With harmonic transition-state theory on r2SCAN+rVV10//rev-vdW-DF2, we obtain for the reaction Ru(EtCp)(dmpd)* → Ru(cyclo[C(CHCH3)CHCHCHCH])(dmpd)* + H* on Ru(0001) precovered with 3.8 NH per nm² (1.59 nm² cell, dmpd: 2,4-dimethylpentadienyl) (remark: the same calculation in rev-vdW-DF2 missed its lab check on clean surfaces' barriers; any barrier to entering the layer is left out; may be too fast, as any rise to the separated fragments isn't counted) a log10 of the unblocked reaction probability per gas-surface encounter at 300 °C (no blocking by the layer) of 0.0.

Calculations on the reaction Cu(acac)2* → Cu(CH3C(O)CHC(CH2)O)(acac)* + H* on Al-terminated θ-CuAl2(001) precovered with 21.9 Cu per nm² (1.83 nm² cell, acac: acetylacetonate) with harmonic transition-state theory on rev-vdW-DF2 (remark: this method missed its lab check on clean surfaces' barriers; counts from the reactant's rearranged layer; the top may be too high, as its layer is in a higher form than the reactant's; the layer is metastable; may be too fast, as any rise to the separated fragments isn't counted) yield a base-10 logarithm of the reactive sticking coefficient at 300 °C of 0.0.

With harmonic transition-state theory on r2SCAN+rVV10//rev-vdW-DF2, we obtain for the reaction C2H2* → 2 CH* on Ir(111) precovered with 3.9 C per nm² (1.03 nm² cell) (remark: the same calculation in rev-vdW-DF2 missed its lab check on clean surfaces' barriers; the search may have missed a lower arrangement of the layer; the barrier may be far too high, as the top wasn't joined to the reactant; any barrier to entering the layer is left out; no saddle, as the path falls straight to the products) a log10 of the unblocked reaction probability per gas-surface encounter at 300 °C (no blocking by the layer) of 0.0.

With harmonic transition-state theory on rev-vdW-DF2, we obtain for the dissociation of adsorbed C2H2 into adsorbed CHC and H on O-precovered Mo(110) (10.7 O atoms per nm²) (surface cell area 1.12 nm²) (remark: this method missed its lab check on clean surfaces' barriers; the layer has a lower arrangement that the search missed; the layer rearranges into a higher form than its reference, and a lower one may exist; any barrier to entering the layer is left out) a log10 of the unblocked reaction probability per gas-surface encounter at 300 °C (no blocking by the layer) of 0.0.

Calculations on the reaction Rh(C2H4)2(Cp)* → Rh(cyclo[CCHCHCHCH])(C2H4)2* + H* on Rh(211) precovered with 15.7 H per nm² (surface cell area 1.78 nm²) with harmonic transition-state theory on RPBE//rev-vdW-DF2 (remark: any barrier to entering the layer is left out; may be too fast, as any rise to the separated fragments isn't counted) yield a log10 of the unblocked reaction probability per gas-surface encounter at 300 °C (no blocking by the layer) of -15.5.

Calculations on the reaction Ni(CO)4* → Ni(CO)3* + CO* on Al/Ni-terminated NiAl(110) precovered with 22.4 Ni per nm² (0.94 nm² cell) with harmonic transition-state theory on RPBE//rev-vdW-DF2 (remark: may be too fast, as any rise to the separated fragments isn't counted) yield a base-10 logarithm of the reactive sticking coefficient at 300 °C of 0.0.